DFT results

[harmonic transition-state theory on optB88-vdW//rev-vdW-DF2] the reaction CC(CF3)O* → CF3CO* + C* on Ru(0001) (remark: the same calculation in rev-vdW-DF2 missed its lab check on barriers): base-10 logarithm of the forward reaction rate constant in s⁻¹ at 200 °C = 6.8, base-10 logarithm of the forward reaction rate constant in s⁻¹ at 300 °C = 7.9, base-10 logarithm of the forward reaction rate constant in s⁻¹ at 400 °C = 8.7, log10 of the backward rate constant in site⁻¹ s⁻¹ at 300 °C and unit coverages = 6.6
[harmonic transition-state theory on r²SCAN+rVV10//rev-vdW-DF2] MoOF2* → MoF2* + O* on Mo(321) (remark: the same calculation in rev-vdW-DF2 missed its lab check on barriers): base-10 logarithm of the forward reaction rate constant in s⁻¹ at 200 °C = 7.2, base-10 logarithm of the forward reaction rate constant in s⁻¹ at 300 °C = 8.2, base-10 logarithm of the forward reaction rate constant in s⁻¹ at 400 °C = 8.9, log10 of the backward rate constant in site⁻¹ s⁻¹ at 300 °C and unit coverages = 5.8